non-crystalline InGaZnO4, O atom (neighbours Ga at 1.91 Å (which has 5 O), Zn at 2.01 Å (4 O), In at 2.18 Å (6 O); 2.69 Å from the defect) at an O vacancy with one H 2.7 Å away (charge 0; as H on metal; the missing O was bonded to 1 In, 1 Ga and 1 Zn; the metals nearest to the vacant site are In at 2.0 Å, Zn at 2.1 Å, Zn at 2.3 Å, Zn at 3.1 Å and In at 3.2 Å)
functional: r²SCAN
remark: not checked against measurements; a learned potential made the glass; the structure isn't a minimum in HSE06; it may ionize in a larger cell; this form is never the stable one in HSE06
isotropic ¹⁷O hyperfine coupling: -93.0 MHz
principal ¹⁷O hyperfine value (smallest in size): -86.0 MHz
principal ¹⁷O hyperfine value (middle in size): -86.0 MHz
principal ¹⁷O hyperfine value (largest in size): -108 MHz

amorphous gallium zinc oxide with an atomic Ga:Zn ratio of 2:1, O atom (neighbours Ga at 1.83 Å (which has 3 O), Zn at 1.90 Å (3 O), Zn at 1.92 Å (4 O); 2.26 Å from the defect) at an O vacancy holding one H (charge 0; as H on metal; the missing O was bonded to 2 Ga and 1 Zn; nearest metals Ga at 1.7 Å, Ga at 1.9 Å, Zn at 2.0 Å, Zn at 3.1 Å and Ga at 3.3 Å)
functional: LAK on r2SCAN geometries
remark: not checked against measurements; a learned potential made the glass; it may ionize in a larger cell; this form is never the stable one in HSE06
isotropic ¹⁷O hyperfine coupling: -32.4 MHz
principal ¹⁷O hyperfine value (smallest in size): -23.8 MHz
principal ¹⁷O hyperfine value (middle in size): -24.1 MHz
principal ¹⁷O hyperfine value (largest in size): -49.4 MHz

amorphous phase of In-Ga-Zn-O with 2:1:3 cation stoichiometry, O atom (neighbours Zn at 2.00 Å (which has 4 O), In at 2.07 Å (4 O), In at 2.28 Å (6 O), In at 2.37 Å (5 O); 3.18 Å from the defect) at an O vacancy with one H 2.9 Å away (charge 0; as H on metal; the missing O was bonded to 3 In; the metals nearest to the vacant site are In at 2.1 Å, In at 2.5 Å, In at 2.6 Å, Ga at 2.7 Å and Ga at 3.1 Å)
functional: r²SCAN
remark: not checked against measurements; a learned potential made the glass; the structure isn't a minimum in HSE06; it may ionize in a larger cell; this form is never the stable one in HSE06
isotropic ¹⁷O hyperfine coupling: -72.6 MHz
principal ¹⁷O hyperfine value (smallest in size): -64.2 MHz
principal ¹⁷O hyperfine value (middle in size): -64.4 MHz
principal ¹⁷O hyperfine value (largest in size): -89.3 MHz

non-crystalline Ga2O3, O atom (neighbours Ga at 1.88 Å (which has 4 O), Ga at 1.89 Å (4 O), Ga at 2.09 Å (4 O); 2.35 Å from the defect) at an O vacancy with one H 2.5 Å away (charge 0; as H on metal; the missing O was bonded to 3 Ga; the metals nearest to the vacant site are Ga at 1.8 Å, Ga at 1.8 Å, Ga at 2.5 Å, Ga at 3.1 Å and Ga at 3.4 Å)
functional: LAK on r2SCAN geometries
remark: not checked against measurements; a learned potential made the glass; this form is never the stable one in HSE06
isotropic ¹⁷O hyperfine coupling: -85.0 MHz
principal ¹⁷O hyperfine value (smallest in size): -76.0 MHz
principal ¹⁷O hyperfine value (middle in size): -76.0 MHz
principal ¹⁷O hyperfine value (largest in size): -104 MHz